Calculated properties

| Crystal | Space group | System | Theory | Remark | Result |
|---|---|---|---|---|---|
| single Cl-for-Ta substitution 4.0 Å under the terminating Al plane of Al$_{3}$Ta(110) | - | Cl shifts off the site during geometry optimization | r²SCAN+rVV10 on rescaled rev-vdW-DF2 geometries | the same calculation in rev-vdW-DF2 missed its lab check on pure metals | E$_{f}$(Cl_Ta) vs. HCl(g) − 0.5 H$_{2}$(g) and solid Ta 3.21 eV |
| the first intermediate in the aqueous cleavage of the Si-N bond of Si(SiH3)(NH2)2-NHSiH3 (a cluster model of silicon-rich nitride) by HF | - | 3 further explicit waters, etchant at 1 mol/L, associative path; at this point: adduct | ωB97M-V/SMD//B3LYP-D4 | - | bond order (Wiberg) of the Si–N linkage to the departing fragment 0.77; intrinsic atomic orbital (IAO) charge on the Si center 1.42 e; partial charge on the leaving nitrogen from intrinsic atomic orbital analysis -1.17 e; Si-F Wiberg bond order (new bond) 0.43 |
| GaInO$_{4}$Zn | P2/m | hafnium–vacancy complex (Hf$_{\mathrm{In}}$–Vac$_{\mathrm{In}}$), Ga and Zn ordered in rows, charge -2, on the In site with 6 O at 2.15 to 2.21 Å and the In site with 6 O at 2.17 to 2.23 Å, atom: O with 1 Zn at 1.88 Å and 2 In at 2.06 Å, 2.4 Å from the defect | HSE06 ΔSCF on r²SCAN geometries | such values missed their lab check | O 1s core-level shift relative to the same site in the perfect crystal -1.61 eV; O 1s core-level binding energy shift relative to the average over O sites in the perfect crystal -1.85 eV |
| a single Cu adatom on one layer of pseudomorphic Co on Cu(100) | - | - | transition-state theory on r²SCAN+rVV10 with PBEsol's prefactor | not checked against measurements; the program warned about an electronic state; the added element's arrangement is assumed; the prefactor is assumed, and may be tenfold off | exchange rate per path with a surface atom at 25 °C 0.016 s⁻¹; exchange rate per path with a surface atom at 100 °C 12 s⁻¹; exchange rate per path with a surface atom at 250 °C 23000 s⁻¹; exchange rate per path with a surface atom at 400 °C 1.5e+06 s⁻¹ |
| amorphous multicomponent oxide with In, Ga and Zn cations in a mole ratio of 2:3:1 | - | Ga atom (neighbours O at 1.83, 1.84 and 1.87 Å; nearest metal In at 2.95 Å; 1.89 Å from the defect) with the most spin in its sphere at an O vacancy holding one H (charge 0; as H on metal; the missing O was bonded to 1 In and 2 Ga; nearest metals Ga at 1.9 Å, In at 1.9 Å, Ga at 2.1 Å, Ga at 3.1 Å and Ga at 3.6 Å) | LAK on r²SCAN geometries | a learned potential made the glass; this form is never the stable one in HSE06 | s-projected atomic spin population (PAW sphere) 0.096 electrons; p-electron spin moment of the atom within its PAW sphere 0.098 electrons; d component of the site-projected spin magnetisation (PAW sphere) 0.006 electrons |
| H interstitial in amorphous In-Ga-O (In:Ga = 1:5) | - | charge +1, hydroxyl configuration, O coordinated to Ga at 1.86 Å and In at 2.25 Å, second-nearest O to H at 1.76 Å | r2SCAN | a learned potential made the glass; this method's wavenumbers just missed their lab check | harmonic O-H stretching frequency 3370 1/cm; d(O–H) 0.982 Å; net Bader charge of H 0.62 e |
| bare NiAl(110) | - | F atom (bonded to 2 Al of the surface) of reacted hexafluorobutadiene (split into 2 × F (on Al) and C4F4 (on Al and Ni)), coverage 1.08 per nm² | r²SCAN ΔSCF on r²SCAN+rVV10 geometries | its lab check passed, but had no case like this; other products may be lower | F 1s XPS peak position on a Fermi-referenced binding-energy scale calibrated with one measured line 684.94 eV |
| low-cristobalite SiO$_{2}$(101) with 4.9 single silanol groups per square nanometre | - | reaction O-HfCl3* + HCOOH → O-HfCl2(O2CH)* + HCl (co-reactant's ligand exchange; following O-H* + HfCl4 → O-HfCl3* + HCl; the grafted Hf is bonded to one O and one OH of the surface), periodic surface cell, 1.63 nm² | r²SCAN+rVV10 | not checked against measurements | pre-reaction adsorption energy, negative when bound -1.11 eV; energy change on going from the separated reactants to the separated products 0.06 eV; best-site reaction energy including product desorption, from separated reactants to separated products (best of the sites found) -0.17 eV; reaction energy to the adsorbed product state, referenced to the separated reactants, before desorption -0.18 eV; E$_{des}$ of the gaseous product 0.24 eV |
| amorphous multicomponent oxide with In, Ga and Zn cations in a mole ratio of 3:1:2 | - | In atom (bonded to 6 O; 3.84 Å from the defect) at an O vacancy (charge +2; the missing O was bonded to 1 In, 1 Ga and 2 Zn; nearest metals Ga at 1.9 Å, In at 2.4 Å, Zn at 2.4 Å, Zn at 2.9 Å and Zn at 3.0 Å) | r2SCAN | such values missed their lab check, which had only other elements; a learned potential made the glass; includes a lasting rearrangement of the glass | ¹¹⁵In quadrupole coupling C_Q (eQV_zz/h) -356 MHz; EFG tensor asymmetry 0.72 |
| Si(OEt)4 adsorbed on bare Mo(110) | - | coverage 0.89 per nm², intact | rev-vdW-DF2 | partly dissociated, with a bond stretched by over 18% | closest bonding distance of adsorbate Si to surface Mo 2.58 Å |
| adsorbate-free Ru (0001) facet | - | C atom (in C11H13Hf; bonded to H, 2 C and Hf; one of 8 alike) of reacted HfCp2Me2 (split into C11H13Hf (on Ru) and CH3 (on Ru)), at a coverage of 0.99/nm² | RPBE ΔSCF on r²SCAN+rVV10 geometries | not checked against measurements; other products may be lower; a charge-transfer final state, so the main line may lie higher | core-level C 1s binding-energy shift (relative to C bonded to H, 2 C and Hf in gaseous HfCp2Me2, after adding the adsorbate-free surface's work function) -0.34 eV |
| C | Fd-3m | Ag migration by the interstitial mechanism, path: the lowest for long-range travel, charge +1 | PBEsol | the same calculation in r2SCAN missed its lab check | migration volume (positive if pressure raises the barrier) 0.2 Å^3; ∂E$_{m}$/∂ε$_{biax}$ in the (001) plane, tensile strain positive -9 meV/%; minimum strain derivative of the migration barrier over orientations, uniaxial stress along [110] (tensile strain positive) -343 meV/%; (∂E$_{m}$/∂ε)_max over orientations, uniaxial stress along [110], tension positive 338 meV/% |
| an isolated pair of neutral Pd and Ag atoms | - | lowest electronic state found, head-on collision, by centre-of-mass energy | scalar-relativistic LDA | not checked against measurements | r$_{min}$(E = 1000 eV) 0.700 Å; r$_{min}$(E = 3000 eV) 0.504 Å |
| electron-attachment-induced CO loss from gas-phase FeCl(CO)$_{4}$ giving FeCl(CO)$_{3}$⁻ | - | - | B2GP-PLYP-D3(BJ)//ωB97X-D3(BJ) | not checked against measurements; the double hybrid and the other functionals disagree; spin-contaminated | thermodynamic threshold energy at 0 K -0.73 eV |
| amorphous HfO2 on monolayer WSe2 | - | Hf atom (bonded to 6 O at 1.98 to 2.32 Å; 4.9 Å into the amorphous HfO2 from the interface) in a stack | PBEsol ΔSCF on HSE06+D3(BJ) geometries | atoms' shifts narrowly missed their lab check; one small model of the interface; the frozen core made Hf's shifts 21% too large in test molecules | hafnium 4f binding energy minus its average over the interior of the amorphous HfO$_{2}$ layer -0.30 eV; initial-state (IS) term of the Hf 4f core-level shift (CLS) with the mean line inside the amorphous HfO$_{2}$ taken as zero -0.31 eV; final-state (relaxation) component of the Hf 4f chemical shift referenced to the mean peak position inside the amorphous HfO$_{2}$ 0.01 eV |
| HfO$_{2}$ | Pca2$_{1}$ | tungsten interstitial defect | HSE06 | a lower state may be missing; a further charge may be stable; this method missed its lab check | max. stable charge state q 6 e; lowest thermodynamically stable charge state 0.00 e |